DFT results

[optB86b-vdW on r2SCAN geometries] Ta2C (P-3m1), Be diffusion via vacancies, on Ta's site, paired with a vacancy of Ta, rich limits set by the pure elements or spontaneous vacancies, ignoring other compounds (remark: the same calculation in r2SCAN missed its lab check; diffusion in real samples may be far faster): activation energy of diffusion with equilibrium vacancies (Ta-rich) = 7.73 eV, activation energy of diffusion with equilibrium vacancies (C-rich) = 6.74 eV
[r²SCAN] AuAl2 (Fm-3m), Pt migration by the vacancy mechanism, starting from Pt on Al's site and a vacancy of Al, whose lowest pair has Pt moved to Au's site, rich limits set by the pure elements or spontaneous vacancies, ignoring other compounds (remark: this method missed its lab check; diffusion in real samples may be far faster): activation energy of diffusion with equilibrium vacancies (Au-rich) = 1.79 eV, activation energy of diffusion with equilibrium vacancies (Al-rich) = 2.52 eV
[PBEsol on r2SCAN geometries] HfB2 (P6/mmm), Ir migration by the vacancy mechanism, on Hf's site, paired with a vacancy of Hf, rich limits set by the pure elements or spontaneous vacancies, ignoring other compounds (remark: the same calculation in r2SCAN missed its lab check; may not be converged with the cell's size; diffusion in real samples may be far faster): activation energy of diffusion with equilibrium vacancies (Hf-rich) = 9.72 eV, activation energy of diffusion with equilibrium vacancies (B-rich) = 6.48 eV
[optB86b-vdW on r2SCAN geometries] OsAl (Pm-3m), Zn diffusion via vacancies, on Os's site, paired with a vacancy of Os, rich limits set by the pure elements or spontaneous vacancies, ignoring other compounds (remark: the same calculation in r2SCAN missed its lab check; an upper bound; diffusion in real samples may be far faster): activation energy of diffusion with equilibrium vacancies (Os-rich) = 4.06 eV, activation energy of diffusion with equilibrium vacancies (Al-rich) = 3.32 eV
[RPBE on r2SCAN geometries] NbSi2 (P6222), W migration by the vacancy mechanism, on Nb's site, paired with a vacancy of Nb, rich limits set by the pure elements or spontaneous vacancies, ignoring other compounds (remark: the same calculation in r2SCAN missed its lab check; diffusion in real samples may be far faster): activation energy of diffusion with equilibrium vacancies (Nb-rich) = 8.52 eV, activation energy of diffusion with equilibrium vacancies (Si-rich) = 6.94 eV
[PBEsol on r2SCAN geometries] RuTi (Pm-3m), Cr diffusion via vacancies, on Ru's site, paired with a vacancy of Ru, rich limits set by the pure elements or spontaneous vacancies, ignoring other compounds (remark: the same calculation in r2SCAN missed its lab check; an upper bound; diffusion in real samples may be far faster): activation energy of diffusion with equilibrium vacancies (Ru-rich) = 6.96 eV, activation energy of diffusion with equilibrium vacancies (Ti-rich) = 5.45 eV
[r²SCAN] ZrN (Fm-3m), In diffusion via vacancies, on N's site, paired with a vacancy of N, rich limits set by the pure elements or spontaneous vacancies, ignoring other compounds (remark: this method missed its lab check; diffusion in real samples may be far faster): activation energy of diffusion with equilibrium vacancies (Zr-rich) = 2.96 eV, activation energy of diffusion with equilibrium vacancies (N-rich) = 5.18 eV
[r²SCAN] ZrSi2 (Cmcm), Si migration by the vacancy mechanism, self-diffusion, axes c < a < b, rich limits set by the pure elements or spontaneous vacancies, ignoring other compounds (remark: this method missed its lab check; diffusion in real samples may be far faster): activation energy of diffusion with equilibrium vacancies (Zr-rich) = 1.35 eV, activation energy of diffusion with equilibrium vacancies (Si-rich) = 2.14 eV
[optB86b-vdW on r2SCAN geometries] MoP (P-6m2), Sc diffusion via vacancies, on Mo's site, paired with a vacancy of Mo, rich limits set by the pure elements or spontaneous vacancies, ignoring other compounds (remark: the same calculation in r2SCAN missed its lab check; a structure wasn't relaxed in its final electronic state; diffusion in real samples may be far faster): activation energy of diffusion with equilibrium vacancies (Mo-rich) = 6.11 eV, activation energy of diffusion with equilibrium vacancies (P-rich) = 4.74 eV
[PBEsol on r2SCAN geometries] TiSi (Pnma), Mg migration by the vacancy mechanism, on Si's site, paired with a vacancy of Si, axes b < c < a, rich limits set by the pure elements or spontaneous vacancies, ignoring other compounds (remark: the same calculation in r2SCAN missed its lab check; an upper bound; diffusion in real samples may be far faster): activation energy of diffusion with equilibrium vacancies (Ti-rich) = 4.13 eV, activation energy of diffusion with equilibrium vacancies (Si-rich) = 5.84 eV
[PBEsol on r2SCAN geometries] TiSi2 (Fddd), Ir diffusion via vacancies, on Ti's site, paired with a vacancy of Ti, axes a < b < c, rich limits set by the pure elements or spontaneous vacancies, ignoring other compounds (remark: the same calculation in r2SCAN missed its lab check; an upper bound; diffusion in real samples may be far faster): activation energy of diffusion with equilibrium vacancies (Ti-rich) = 7.95 eV, activation energy of diffusion with equilibrium vacancies (Si-rich) = 5.94 eV
[PBEsol on r2SCAN geometries] MoC (P-6m2), Pd migration by the vacancy mechanism, on Mo's site, paired with a vacancy of Mo, rich limits set by the pure elements or spontaneous vacancies, ignoring other compounds (remark: the same calculation in r2SCAN missed its lab check; diffusion in real samples may be far faster): activation energy of diffusion with equilibrium vacancies (Mo-rich) = 8.95 eV, activation energy of diffusion with equilibrium vacancies (C-rich) = 8.50 eV
[r²SCAN] VN (P-6m2), Ge diffusion via vacancies, on N's site, paired with a vacancy of N, rich limits set by the pure elements or spontaneous vacancies, ignoring other compounds (remark: this method missed its lab check; a structure wasn't relaxed in its final electronic state; diffusion in real samples may be far faster): activation energy of diffusion with equilibrium vacancies (V-rich) = 4.32 eV, activation energy of diffusion with equilibrium vacancies (N-rich) = 7.03 eV